crystal & system & functional & remark & quadrupole coupling C_Q of ¹⁷O [MHz] \\
\hline
a-InGaZnO$_4$ obtained at a quenching rate of 3 K ps⁻¹ & O atom (bonded to 2 In and 2 Zn; 3.72 Å from the defect) at interstitial H (charge -1; as H on metal; nearest metals Ga at 1.7 Å, Zn at 1.8 Å, Ga at 2.5 Å, In at 2.9 Å and In at 3.2 Å) & LAK on r2SCAN geometries & such values missed their lab check; a learned potential made the glass; usually not the lowest form at this charge & -2.70 \\